Computed values

Compound	Space group	Case	Method	Remark	Result
WS2	P63/mmc	2H, uniaxial tensile stress along [10-10]	r2SCAN+rVV10	-	gap between the layers (at 12.5% tensile strain) 3.090 Å; gap between the layers (at 15% tensile strain) 3.086 Å; gap between the layers (at 17.5% tensile strain) 3.084 Å; gap between the layers (at 20% tensile strain) 3.079 Å; gap between the layers (at 22.5% tensile strain) 3.071 Å; gap between the layers (at 25% tensile strain) 3.057 Å
Sb2Te3	R-3m	tetradymite structure, in tension along [10-10], other stresses relaxed	r2SCAN+rVV10	past the first instability in r2SCAN+rVV10	gap between the layers (at 20% tensile strain) 2.408 Å; gap between the layers (at 22.5% tensile strain) 2.338 Å; gap between the layers (at 23.5% tensile strain) 2.332 Å; gap between the layers (at 25% tensile strain) 2.318 Å; gap between the layers (at 27.5% tensile strain) 2.305 Å
HfS2	P-3m1	1T polytype, shear on the (0001) plane along [1-100], all other stress components relaxed	r2SCAN+rVV10	the indices depend on the axes' setting, which may be turned 180° about c from the usual one	gap between the layers (at 0% shear strain) 3.000 Å; gap between the layers (at 1.4% shear strain) 3.001 Å; gap between the layers (at 3.5% shear strain) 3.013 Å; gap between the layers (at 5.2% shear strain) 3.027 Å; gap between the layers (at 6.1% shear strain) 3.036 Å; gap between the layers (at 7% shear strain) 3.045 Å
P	Cmce	black phosphorus structure, a < c < b, shear on (010) along [101], other stresses relaxed	r2SCAN+rVV10	-	gap between the layers (at 0% shear strain) 3.223 Å; gap between the layers (at 1.4% shear strain) 3.223 Å; gap between the layers (at 3.5% shear strain) 3.223 Å; gap between the layers (at 7% shear strain) 3.233 Å; gap between the layers (at 10.5% shear strain) 3.255 Å; gap between the layers (at 12.2% shear strain) 3.269 Å